Computed values

r2SCAN+D3(BJ) predicts that a two-dimensional (2D) nanosheet of Hf2ZrS4Te2 (space group C2/m) (layer number N = 1) has an ionization potential (IP) of 5.85 eV.
PET-OMAD-S (machine-learned potential) predicts that the RhPt (110) surface (space group P4/mmm) (d_slab = 5.8 Å) has a surface energy σ of 2.34 J/m^2.
GGA-PBEsol predicts that Ga substituting for Ge (6-fold site) in CoNi3Ge2Si2 (space group Pm) (25% Ga) has a unit-cell parameter a of 5.306 angstrom, a unit cell dimension b of 3.208 angstrom, a c of 5.795 angstrom, an average bond length at the dopant site (6 nearest neighbors) of 2.409 angstrom and a change in cell volume per atom of -0.166 %.
PET-OMat-S+D3(BJ) (machine-learned potential) predicts that a two-dimensional (2D) nanosheet of ZrSnS4 (space group P2/m) (2 layers thick) has an energy of cleavage of 0.38 J/m^2.
PET-OMAD-S (machine-learned potential) gives Al3GaAs4 (space group P-43m) an atomic volume of 22.9 A^3/atom.
GGA-PBE gives Se at the I position (4-fold site) in Fe2P-type BaI2 (5.56% Se doping) a calculated maximum gap around the Fermi energy of 2.018 eV and a calculated ε(lowest unoccupied) − ε(highest occupied) of 0.715 eV.
RPBE predicts that In2NAs (space group P3m1) has a near-Fermi-level density of states (DOS, window half-width ≈ 0.4 eV) of 0.183 states/eV per atom.
r2SCAN+rVV10 predicts that Bi substituting for Te in MoSeTe (space group P63mc) (1 in 8) has a calculated maximum gap around the Fermi energy of 0.661 eV and a calculated ε(lowest unoccupied) − ε(highest occupied) of 0.000 eV.
WC predicts that the wurtzite MgTe (10-10) surface (space group P6_3mc) (d_slab = 8.0 Å) has an electron affinity (EA) of 3.40 eV.
r²SCAN gives Cu3AgSO (space group R3m) an average electron effective mass of 0.64 m_0.
GGA-PBE predicts that the CoFe (11-20) surface (space group R-3m) (d_slab = 5.1 Å) has a net spin moment of 2.25 μB/atom.
GGA-PBE predicts that Fe4SeTe3 (space group Fmm2) has an atomic volume of 22.9 A^3/atom.
GGA-PBE predicts that TiMoN2 (space group P-6m2) (remark: doubtful: it includes the strain energy of another functional's geometry) has an E_form of -1.06 eV per atom.
LDA (VWN) predicts that NbRuCoAl (space group P4mm) has a near-Fermi-level density of states (DOS, window half-width ≈ 0.2 eV) of 0.711 states/eV per atom and a mean carrier speed at the Fermi energy of 2.938 10⁵ m/s.
MACE-MPA-0 (machine-learned potential) predicts that FeCoSi4 (space group R-3m) has a bulk modulus B of 163 GPa.
HSEsol gives the InGaAlAs3 (11-20) surface (space group P3m1) (d_slab = 4.1 Å) an ionization potential (IP) of 5.79 eV.
WC predicts that the (110) surface of L10 AuCu (space group P4/mmm) (8.1 Å film) has an E_vac − E_F of 5.06 eV.
r²SCAN gives TaNbC2 (space group P-6m2) a near-Fermi-level density of states (DOS, window half-width ≈ 0.2 eV) of 0.767 states/eV per atom and a mean carrier speed at the Fermi energy of 3.729 10⁵ m/s.
PBE+D3(BJ) gives a two-dimensional (2D) nanosheet of TiSeTe (space group R3m) (5 layers thick) an energy of cleavage of 0.51 J/m^2.
GGA-PBEsol gives the HfTiSiGe (010) surface (space group Pm) (d_slab = 5.5 Å) a mean distance to the closest neighbouring atom of 2.529 angstrom, a film thickness (nucleus to nucleus) of 4.091 angstrom and a shortest interatomic distance of 2.461 angstrom.
GGA-PBE gives IrCoSi2 (space group P2_1) an atomic volume of 12.3 A^3/atom.
GGA-PBE predicts that Cu at the Fe position in VFeB2 (space group Amm2) (1 of 7 replaced) has an energy of substitution of 1.54 eV.
r²SCAN predicts that a two-dimensional (2D) nanosheet of CuZnAsBr (space group R3m) (layer number N = 1) has a near-Fermi-level density of states (DOS, window half-width ≈ 0.2 eV) of 0.236 states/eV per atom.
HSE06@PBE predicts that the (10-10) surface of LiCl (space group P63mc) (13.6 Å film) has an electron affinity (EA) of 1.49 eV.